{"compound": "metathesis reaction Ta(CH3)3Cl2(g) + SiH3N(CH3)2(g) → Ta(N(CH3)2)(CH3)2Cl2(g) + SiH3CH3(g)", "method": "ωB97M-V//ωB97X-D3(BJ)", "Eckart tunneling coefficient of the highest-lying transition state at 100 °C": 1, "Eckart tunneling coefficient of the highest-lying transition state at 200 °C": 1, "Eckart tunneling coefficient of the highest-lying transition state at 300 °C": 1, "Eckart tunneling coefficient of the highest-lying transition state at 400 °C": 1}
{"compound": "gas-phase protolysis Ir(MeCp)(chd) + HBr → Ir(chd)Br + MeCpH", "system": "MeCpH: 1-methylcyclopentadiene, chd: 1,3-cyclohexadiene", "method": "ωB97M-V//ωB97X-D3(BJ)", "Eckart tunneling coefficient of the highest-lying transition state at 100 °C": 1, "Eckart tunneling coefficient of the highest-lying transition state at 200 °C": 1, "Eckart tunneling coefficient of the highest-lying transition state at 300 °C": 1, "Eckart tunneling coefficient of the highest-lying transition state at 400 °C": 1}
{"compound": "gas-phase proton-transfer reaction PtF5I + HI → PtF4I2 + HF", "method": "ωB97M-V//ωB97X-D3(BJ)", "Eckart tunneling coefficient of the highest-lying transition state at 100 °C": 1, "Eckart tunneling coefficient of the highest-lying transition state at 200 °C": 1, "Eckart tunneling coefficient of the highest-lying transition state at 300 °C": 1, "Eckart tunneling coefficient of the highest-lying transition state at 400 °C": 1}
{"compound": "bimolecular gas-phase exchange Ti(CH3)Cl3 + SiH2Cl2 → TiH(CH3)Cl2 + SiHCl3", "method": "ωB97M-V//ωB97X-D3(BJ)", "Eckart tunneling coefficient of the highest-lying transition state at 100 °C": 1, "Eckart tunneling coefficient of the highest-lying transition state at 200 °C": 1, "Eckart tunneling coefficient of the highest-lying transition state at 300 °C": 1, "Eckart tunneling coefficient of the highest-lying transition state at 400 °C": 1}